At the r2SCAN meta-GGA level, the polar Pca2₁ phase of Hf0.5Zr0.5O2 with 3.12 cat.% Ca and compensating vacancies on 1.56% of O sites ((001) film with εxx = εyy = -2% in the film plane, one quasirandom Zr16Hf15CaO63 supercell, monodomain, index 1 for the long axis, index 3 for the polarization direction relative to fluorite) (remark: not checked against measurements) shows an elastic constant C44 of 90 GPa, an elastic constant C55 of 91 GPa and an elastic constant C66 of 133 GPa. At the LC-ωPBE-D3(BJ)/SMD//B3LYP-D4 level, the aqueous cleavage of the Sb-O bond of Sb(OH)2-OSb(OH)2 (a cluster model of the native oxide of a III-V compound of Sb) by HF (extra explicit waters: 3, etchant: 1 M, mechanism: associative, path: alternative to the lowest found) (remark: this method missed its lab check; rough, as a constrained structure stands in for a saddle) shows a Gibbs energy barrier at 25 °C (largest rise from the reactants or any minimum reached first) of 49.6 kJ/mol. According to LAK on r2SCAN geometries, a Ga atom (bonded to 4 O; 3.96 Å from the defect) at an O vacancy holding one H (charge +1; as H on metal; the missing O was bonded to 3 In and 1 Ga; nearest metals In at 2.1 Å, Ga at 2.1 Å, In at 2.4 Å, In at 2.6 Å and In at 3.3 Å) in amorphous ternary oxide containing indium and gallium in a mole ratio of 2 to 1 (remark: such values missed their lab check; a learned potential made the glass; the sign means little, as η is near 1) has a quadrupole coupling C_Q of ⁷¹Ga of -11.4 MHz. According to DD-RSH-CAM, the Pd_i defect in sinoite (Si2ON2) (remark: a lower state may be missing; a charge may not be stable; a further charge may be stable; the carriers may be the host's own; this method missed its lab check) has a lowest stable charge of -4 e. According to r2SCAN meta-GGA, an O atom (bonded to 1 Ga and 3 Zn; 2.50 Å from the defect) at interstitial H (charge +1; as a hydroxyl; nearest metals Ga at 2.5 Å, Ga at 2.6 Å, Ga at 2.7 Å, In at 2.8 Å and Zn at 2.8 Å) in InGaZnO4 quenched into the amorphous state at 270 K ps⁻¹ (remark: such values missed their lab check; a learned potential made the glass) has a quadrupole coupling C_Q of ¹⁷O of 5.10 MHz and a field-gradient asymmetry η of 0.49. According to DFT (PBEsol), a 3-atom Sn cluster on bare TiN(111), ending in Ti (unreacted with the surface) (remark: the same calculation in r2SCAN+rVV10 missed its lab check; a much lower form may have been missed; the program warned about an electronic state; the slab's magnetism may be an artefact) has an energy of the heaped or upright form less the flat-lying form of 5.52 eV. At the HSE06 ΔSCF level, a Si atom (bonded to 3 O at 1.61 to 1.65 Å and 1 N at 1.74 Å; 2.2 Å from the defect's centre; 1.1 Å into the amorphous SiO2 from the interface at the N face (000-1) of GaN) at interstitial H (charge +1; 2.4 Å into the amorphous SiO2 from the interface at the N face (000-1) of GaN) in a stack of SiO2/GaN stack with interfaces on the polar GaN faces (remark: atoms' shifts narrowly missed their lab check; one small model of the interface; the frozen core made Si's shifts 12% too large in test molecules) shows a core-level Si 2p binding-energy shift (relative to the same atom without the defect) of 1.44 eV. According to r2SCAN+rVV10, tBuNH2 adsorbed on bare RuAl(110) (molecular adsorbate, areal density 1.00 nm⁻²) has a shortest bond from adsorbate N to surface Ru of 2.25 Å, a largest change in C-N bond length on adsorption of 0.029 Å, a largest change in C-H bond length on adsorption of 0.018 Å and a largest change in C-C bond length on adsorption of -0.012 Å. According to LAK on r2SCAN geometries, a Ga atom (neighbours O at 1.85, 1.86, 1.89 and 1.90 Å; nearest metal Zn at 2.79 Å; 2.99 Å from the defect) at interstitial H (charge 0; as H on metal; nearest metals Zn at 1.8 Å, Ga at 2.5 Å, Ga at 2.9 Å, Ga at 3.0 Å and Ga at 3.1 Å) in amorphous In-Ga-Zn-O (In:Ga:Zn = 1:2:1) (remark: a learned potential made the glass; the isotropic part lacks core polarization; this form is never the stable one in HSE06) has an isotropic ⁶⁹Ga hyperfine coupling of -20.9 MHz, a principal ⁶⁹Ga hyperfine value (smallest in size) of -20.2 MHz, a principal ⁶⁹Ga hyperfine value (middle in size) of -21.1 MHz and a principal ⁶⁹Ga hyperfine value (largest in size) of -21.4 MHz. According to harmonic transition-state theory on rev-vdW-DF2, the Al(CH3)2I* fragmentation step giving Al(CH3)I* + CH3* on an Mo(321) slab (remark: this method missed its lab check on barriers; the saddle is mainly another motion than the bond's breaking; a reactant or product has no intact minimum; further bonds break past the saddle) has a log10 of the forward rate constant in s⁻¹ (200 °C) of 12.5, a log10 of the forward rate constant in s⁻¹ (300 °C) of 12.5, a log10 of the forward rate constant in s⁻¹ (400 °C) of 12.6 and a log10 of the reaction probability per collision from the gas (300 °C) of 0.0. According to PBE0-D3(BJ), the gas-phase reaction Li(Me-amd) → Li + Me-amd (Me-amd: N,N'-dimethylacetamidinato) (remark: not checked against measurements) has a bond dissociation enthalpy at 298 K of 348.4 kJ/mol and a reaction entropy at 298 K and 1 bar of 127 J/(mol K). According to rev-vdW-DF2, CH2CCHCH adsorbed on Ir(111) (remark: this method missed its lab check) has a formation energy (against CH4(g) and H2(g)) of 3.07 eV. At the PBEsol (partly with r2SCAN force constants) + T-matrix and Boltzmann transport level, the Cu_i defect in zincblende GeSi (ordered structure, +1 charge state, defect concentration 1×10²⁰ cm⁻³, electron-phonon scattering neglected) (remark: the same calculation in r2SCAN missed its lab check on dopants that give free carriers; the real, disordered material conducts heat much less well) shows a mean phonon-defect scattering rate from the force-constant change alone (0.5 THz) of 0.0074 ns⁻¹, a mean phonon-defect scattering rate from the force-constant change alone (1 THz) of 0.15 ns⁻¹, a mean phonon-defect scattering rate from the force-constant change alone (1.5 THz) of 1.4 ns⁻¹, a mean phonon-defect scattering rate from the force-constant change alone (2 THz) of 52 ns⁻¹, a mean phonon-defect scattering rate from the force-constant change alone (3 THz) of 27 ns⁻¹ and a mean phonon-defect scattering rate from the force-constant change alone (4 THz) of 19 ns⁻¹. At the r2SCAN + harmonic transition-state theory level, a regular Al-O bond near the interface of Al2O3 on GaN(0001) (1.6 Å into the amorphous Al2O3 from interface 1, the Ga face, (0001), of GaN against Al2O3, total charge 0, reaction: Al-O + H2O → Al-OH + H-O) (remark: one path at one site in one model; the bonds that change differ from those named; a higher saddle may be missing; more than one step, with one saddle converged; only H's modes are counted; no tunnelling; not checked against measurements) shows a kinetic isotope effect on the forward rate, hydrogen over deuterium (at 125 °C) of 1.7, a kinetic isotope effect on the forward rate, hydrogen over deuterium (at 400 °C) of 1.5, a kinetic isotope effect on the reverse rate, hydrogen over deuterium (at 125 °C) of 1.3 and a kinetic isotope effect on the reverse rate, hydrogen over deuterium (at 400 °C) of 1.3. According to optB88-vdW//rev-vdW-DF2, the reaction AlH2(Cp)* → AlH(Cp)* + H* on Al-terminated Al3Ta(110) (remark: this method puts whole depositions too far uphill) has a reaction energy (each species adsorbed separately) of 0.78 eV. According to HSE06 hybrid DFT, an N dangling bond (backed by three Ga) near the interface of Al2O3 on Al0.25Ga0.75N(0001) (1.2 Å into the Al0.25Ga0.75N from interface 2, the N face, (000-1), of Al0.25Ga0.75N against Al2O3) (remark: one site in one model) has a net spin moment (charge state -1) of 0.00 μB, a length of the N atom's shortest bond, to Ga (charge state -1) of 1.864 Å and an intrinsic atomic orbital (IAO) charge of the N atom (charge state -1) of -0.91 e. At the DLPNO-CCSD(T)/CBS//B3LYP-D4 plus ωB97M-V/SMD solvation level, HF + Si(OH)3(OAs(OH)2) → As(OH)3 + SiF(OH)3 (in water) (in pure water, 1 M undissociated molecules, continuum solvation only) (remark: checked against only a few measurements; the continuum hydrates HF too weakly) shows a Gibbs energy of reaction at 25 °C of -42.5 kJ/mol. According to HSE06 hybrid DFT, an O vacancy with added 2 H near the interface of HfO2 on Si(001) (0.3 Å into the amorphous HfO2 from interface 1, the upper (001) face of Si against HfO2) (remark: one site in one model; the passivant doesn't stay bonded at the defect; its depth differs with its charge) has a net spin moment (charge state +3) of 1 μB and a largest Hirshfeld spin of one atom, on Si (charge state +3) of 0.52 μB. According to harmonic transition-state theory on r2SCAN+rVV10//rev-vdW-DF2, SiHOC(CH3)(CHC(CH3)(O))* → SiOC(CH3)(CHC(CH3)(O))* + H* on Ni(111) (remark: the same calculation in rev-vdW-DF2 missed its lab check on barriers) has a log10 of the forward rate constant in s⁻¹ (200 °C) of 7.8, a log10 of the forward rate constant in s⁻¹ (300 °C) of 8.7, a log10 of the forward rate constant in s⁻¹ (400 °C) of 9.4 and a log10 of the backward rate constant in s⁻¹ (300 °C, per site at unit coverages) of 8.7. According to PBE0-D3(BJ)//ωB97X-D3(BJ), the gas-phase dissociative ionization e⁻ + GeEt2Cl2 → GeEtCl2 + C2H5⁺ + 2 e⁻ (remark: not checked against measurements) has a thermochemical threshold energy at 0 K of 11.25 eV. According to ωB97X-D3(BJ), the transition state of the gas-phase ligand exchange Ru(EtCp)(dmpd) + Al(CH3)3 → Ru(dmpd)(CH3) + Al(EtCp)(CH3)2 (singlet path, step 1 of 2; dmpd: 2,4-dimethylpentadienyl) has a Al-C distance (bond that the reaction forms) of 2.28 Å and a Al-C Mayer bond order (bond that the reaction forms) of 0.42. According to ωB97M-V//ωB97X-D3(BJ), the gas-phase ion-pair formation e⁻ + AuMe(N2) → Au(N2)⁻ + CH3⁺ + e⁻ (remark: not checked against measurements) has a thermochemical threshold energy at 0 K of 10.93 eV. At the HSE06 hybrid DFT level, the C_i defect in low quartz (SiO2) (charge -1, spin 1/2, about C1 symmetry, nucleus: O with 2 Si at 1.60 to 1.63 Å, 2.83 Å from the atom with the most spin) shows an isotropic ¹⁷O hyperfine coupling a of -10.8 MHz, an axial ¹⁷O hyperfine coupling b (A∥ = a + 2b) of -1.95 MHz, a quadrupole coupling eQVzz/h of ¹⁷O of -5.01 MHz, a field-gradient asymmetry η of 0.28, a net spin on the atom (in its Voronoi cell) of 0.014 electrons and a net s spin on the atom (in its PAW sphere) of 0.001 electrons. At the ωB97X-D3(BJ) level, gaseous GeEtCl⁺ (doublet, cation of: chloro(ethyl)germanium) shows a Hirshfeld charge on the Ge atom of 0.69 e, a Hirshfeld charge on the ethyl ligand of 0.28 e, a Hirshfeld charge on the Cl atom of 0.03 e, a Hirshfeld spin population on the Ge atom of 0.51, a Hirshfeld spin population on the ethyl ligand of 0.38 and a Hirshfeld spin population on the Cl atom of 0.10. According to ωB97M-V/C-PCM//B3LYP-D4, Ge–Ge oxidation in GeH2(OH)–GeH3 (Ge cluster model) by CH3CO3H(aq) (stepwise oxidative pathway, 1 M etchant, 3 added explicit waters) (remark: this method missed its lab check; B3LYP-D4 and ωB97M-V disagree, so the saddle may be misplaced; probably too high, as this functional overestimates saddles with a long O-O bond; ωB97M-V's barriers for Ge and SiGe are far above those from measured etch rates) has a Gibbs energy barrier at 25 °C (largest rise from the reactants or any minimum reached first) of 115.0 kJ/mol and a log10 of the Eyring rate per bond in s⁻¹ (25 °C, 1 mol/L of etchant) of -7.4. At the r2SCAN+rVV10 on rescaled rev-vdW-DF2 geometries level, a single Ga-for-Nb substitution 0.7 Å under the terminating Si plane of NbSi2(10-12) (remark: the same calculation in rev-vdW-DF2 missed its lab check on pure metals) shows a substitution energy (Ga taken from gaseous GaH3 minus 3/2 H2, Nb returned to solid Nb) of 0.18 eV and a segregation energy (from the like site 4.1 Å deep, negative if this site is favored) of -2.45 eV. According to HSE06 on r2SCAN geometries, an O atom (bonded to 1 Ga and 3 Zn; 2.96 Å from the defect) at an O vacancy holding one H (charge -1; as H on metal; the missing O was bonded to 1 In, 1 Ga and 1 Zn; nearest metals Ga at 2.1 Å, Zn at 2.3 Å, Zn at 3.1 Å, In at 3.4 Å and Zn at 3.5 Å) in amorphous In-Ga-Zn-O (In:Ga:Zn = 1:3:6) (remark: such values missed their lab check; a learned potential made the glass; it may ionize in a larger cell; metals trap two of the electrons, and in HSE06 such forms are almost never as stable as charge +1) has a quadrupole coupling C_Q of ¹⁷O of -1.59 MHz. According to r2SCAN+rVV10, rutile TiO2 with 1 Ti replaced by Al and 1 O by F in a supercell of 8 formula units (most stable configuration found, (110)-oriented film, -2% in-plane biaxial strain, Cm symmetry, axes of the ideal rutile cell, a ≤ b) (remark: not checked against measurements; undoped rutile TiO2 comes out much too soft; includes local shifts around the defects) has a mean polar displacement of Ti along a of 0.029 Å, a mean polar displacement of Ti along b of 0.029 Å and a mean polar displacement of Ti along c of 0.053 Å. According to r2SCAN+rVV10, one Ir atom on free-standing pristine monolayer 1H-WSe2, at 4% biaxial tension (relaxed adsorption geometry) (remark: this method missed its lab check) has a distance from the sheet's mid-plane of 2.59 Å. According to optB86b-vdW on r2SCAN geometries, Li migration by the vacancy mechanism in NiSi (space group Pnma) (on Si's site, paired with a vacancy of Si, axes b < a < c) (remark: the same calculation in r2SCAN missed its lab check) has an activation energy of diffusion at a fixed vacancy concentration of 1.26 eV. According to ωB97M-V/C-PCM//B3LYP-D4, the aqueous cleavage of the Si-Si bond of SiF-Si under the dimer of a nine-atom cage cut from Si(100) and capped with H (a cluster model of silicon) by HF2⁻ (3 further explicit waters, etchant at 1 mol/L, associative path) (remark: this method missed its lab check; rough, as its top isn't a saddle; B3LYP-D4 and ωB97M-V disagree, so the saddle may be misplaced) has a Gibbs energy barrier at 25 °C (largest rise from the reactants or any minimum reached first) of 67.2 kJ/mol and a log10 of the Eyring rate per bond in s⁻¹ (25 °C, 1 mol/L of etchant) of 1.0. At the rev-vdW-DF2 level, the reaction Co(Me-amd)2* + H* → Co(Me-amd)* + HMe-amd* on Si-terminated CoSi2(111) (HMe-amd: N,N'-dimethylacetamidine, Me-amd: N,N'-dimethylacetamidinate) (remark: this method missed its lab check) shows an activation barrier from the separately adsorbed reactants of 0.78 eV.